| crystal | space group | case | theory | remark | result |
|---|---|---|---|---|---|
| AgCd2FeTe4 | Cm | (001) biaxial strain, ε_∥ = +3%, ε_⊥ = 0 | PBE | doubtful | E(ε) − E(0) 13.49 meV per atom |
| InN | - | -0.8% isotropic strain within the (0001) plane | PET-OMat-S (machine-learned potential) | - | E(ε) − E(0) 1.496 meV per atom; avg. in-plane stress (+ = tension) -1.904 GPa |
| Hg-1223 (HgBa2Ca2Cu3O8) | - | (001) biaxial strain, ε_∥ = +1%, ε_⊥ = 0 | PET-OMAD-S (machine-learned potential) | - | E(ε) − E(0) 2.635 meV per atom; avg. in-plane stress (+ = tension) 2.812 GPa |
| TaNbP2 | Imm2 | +0.5% strain applied along the [100] axis | MACE-MPA-0 (machine-learned potential) | - | E(ε) − E(0) 0.367 meV per atom; stress along the uniaxial loading direction (positive for tension) 1.508 GPa |
| Sr2HfSnO6 | P4/m | -1% isotropic strain within the (001) plane | MACE-MPA-0+D3(BJ) (machine-learned potential) | - | E(ε) − E(0) 2.491 meV per atom; avg. in-plane stress (+ = tension) -3.006 GPa |
| Hf4Co7Ge6 | Im-3m | (110) biaxial strain, ε_∥ = +1.5%, ε_⊥ = 0 | PET-OMat-S (machine-learned potential) | - | E(ε) − E(0) 7.966 meV per atom; avg. in-plane stress (+ = tension) 5.771 GPa |
| GaAl2AsSb2 | P3m1 | -1.5% isotropic strain within the (0001) plane | LDA | - | E(ε) − E(0) 5.098 meV per atom; avg. in-plane stress (+ = tension) -2.147 GPa |
| CuZr | Cm | -1.5% biaxial strain in the (010) plane | MACE-MPA-0 (machine-learned potential) | - | E(ε) − E(0) 2.875 meV per atom; avg. in-plane stress (+ = tension) -1.786 GPa |
| W3MoO12 | P4mm | -1.5% biaxial strain in the (001) plane | PET-MAD-S 1.6 (machine-learned potential) | - | E(ε) − E(0) 7.365 meV per atom; avg. in-plane stress (+ = tension) -5.608 GPa |
| SnPtS4 | - | sheet, +3.6% biaxial strain in its plane | PBEsol | - | E(ε) − E(0) 28.77 meV per atom; avg. in-plane σ_2D (tension > 0) 3.262 N/m |
| hexagonal WSi2 | - | +0.75% isotropic strain within the (10-10) plane | PET-OMAD-S (machine-learned potential) | - | E(ε) − E(0) 2.215 meV per atom; avg. in-plane stress (+ = tension) 3.453 GPa |
| Li2HOCl | Pnma | (001) biaxial strain, ε_∥ = +2.4%, ε_⊥ = 0 | PET-OMAD-S (machine-learned potential) | - | E(ε) − E(0) 2.835 meV per atom; avg. in-plane stress (+ = tension) 1.252 GPa |